First-principles data

WC run on zircon lutetium vanadate, Ti-on-Lu substitution (Ti_Lu), site fraction 1/6 finished: M_tot per cell = 1 μB, largest single-site spin moment (m_max) = 0.729 μB
r²SCAN-L run on Fe2NiB (Pnma, No. 62) finished: magnetic moment = 1.11 μB/atom
r²SCAN run on AlB2-type manganese diboride (P6/mmm, No. 191), S-on-B substitution (S_B), site fraction 1/16 finished: unit-cell parameter a = 3.044 Å, c lattice constant = 3.248 Å, mean dopant-site bond length (CN = 3) = 1.891 Å, ΔV/V (per-atom volumes) = 10.25 %
r²SCAN run on (110)-oriented RhSn2 surface (Fm-3m, No. 225), 11.2 Å thick finished: mean nearest-neighbour distance = 2.701 Å, film thickness (nucleus to nucleus) = 9.029 Å, shortest nearest-neighbor distance = 2.645 Å
vdW-DF-cx run on LaRu2Sb2 (Cmme, No. 67) finished: density of electronic states g(E) within roughly 0.4 eV on either side of the Fermi level = 0.669 states/eV per atom
r²SCAN run on TiPt6Ga (P4/mmm, No. 123), neutral Ga antisite on the Pt site (Ga_Pt) (next to 2 Ga, 8 Pt and 2 Ti), supercell size: 32 atoms, reference: pure elements (remark: doubtful) finished: E_f = -0.39 eV
r²SCAN run on Ca3Pt2Ge3 (P21/m), neutral C interstitial, 32-atom cell finished: density of electronic states g(E) within roughly 0.4 eV on either side of the Fermi level = 0.442 states/eV per atom
HSE run on Ca2Pt2Cd, thin film exposing the (010) face, ~9 Å thick, outermost Pt replaced by Au finished: theoretical bandgap energy = 0.00 eV
rev-vdW-DF2 run on HfZr2SSe5 (P3m1) finished: theoretical largest spacing between adjacent energy levels near the Fermi level = 0.246 eV, theoretical energy gap between occupied and unoccupied states = 0.246 eV
MACE-MPA-0 (machine-learned potential) run on Mg4Pt2GaSi (P-6m2, No. 187) finished: lowest optical phonon frequency at Γ (imaginary shown as negative) = 69.61 cm⁻¹
SCAN+rVV10 run on La3PdGa3Ge2 (P-62m), Bi substituting for Ge, 16.7% Bi finished: density of electronic states g(E) within roughly 0.4 eV on either side of the Fermi level = 0.446 states/eV per atom
HISS run on Cs2Li4AsSb (Pmm2), neutral Sb vacancy, 32-atom cell finished: M_tot per cell = 1 μB, largest single-site spin moment (m_max) = 0.026 μB
PET-OMat-S (machine-learned potential) run on (100)-oriented InGa2P3 surface (C2/m, No. 12), 17.9 Å thick finished: surface formation energy = 0.65 J/m2
r²SCAN+D3(BJ) run on Hf2TaS3Te3, P-on-Te substitution (P_Te) (site 2 of 3) in a sheet, site fraction 1/9 finished: vacuum work function = 4.83 eV
GGA-PBEsol run on Nb4SiBi2 (I4/mcm, No. 140) (remark: without LO-TO splitting) finished: top zone-centre optical mode = 486 cm⁻¹
r²SCAN run on Y6InTe5 (C2/m, No. 12), neutral Te-site vacancy (V_Te) (site 1 of 3), 36-atom supercell finished: average displacement of first-nearest-neighbor atoms away from the defect site = -0.082 Å, largest displacement magnitude among host-lattice atoms = 0.114 Å